formula & symmetry & functional & result \\
\hline
Cs$_2$OsO$_4$ & I$\bar{4}$2d, no. 122 & DFT (r2SCAN) & calculated density 4.59 g/cm³; E$_{hull}$ (compound itself excluded from the hull) 56 meV per atom; energy of cohesion 4.47 eV per atom \\
In(NO$_2$)Cl$_2$ & C2/c, no. 15 & rev-vdW-DF2 & calculated density 3.09 g/cm³ \\
KLiGeS$_2$ & P2$_1$/m, no. 11 & DFT (r2SCAN) & calculated density 2.51 g/cm³; energy of cohesion 3.53 eV per atom \\
NaLuSiO$_4$ & Pnma, no. 62 & DFT (r2SCAN) & calculated density 5.45 g/cm³; E$_{hull}$ (compound itself excluded from the hull) -31 meV per atom; energy of cohesion 6.26 eV per atom \\
Li$_2$ZrN$_2$ & P$\bar{3}$m1, no. 164 & DFT (r2SCAN) & calculated density 4.38 g/cm³; E$_{hull}$ (compound itself excluded from the hull) -114 meV per atom; energy of cohesion 5.00 eV per atom \\
CaB$_2$C$_6$ & P6/mmm, no. 191 & DFT (r2SCAN) & calculated density 2.15 g/cm³; E$_{hull}$ (compound itself excluded from the hull) 34 meV per atom; energy of cohesion 6.90 eV per atom; electronic density of states at the Fermi level N(E$_F$) 0.04 per eV per atom \\
MgRh$_2$As & Fm$\bar{3}$m, no. 225 & DFT (r2SCAN) & calculated density 8.83 g/cm³; E$_{hull}$ (compound itself excluded from the hull) 191 meV per atom; energy of cohesion 4.29 eV per atom; electronic density of states at the Fermi level N(E$_F$) 0.38 per eV per atom \\
Cs3Cd4As4 & Pmm2 & DFT (r2SCAN) & calculated density 5.22 g/cm³; E$_{hull}$ (compound itself excluded from the hull) 65 meV per atom; energy of cohesion 2.05 eV per atom; electronic density of states at the Fermi level N(E$_F$) 0.34 per eV per atom \\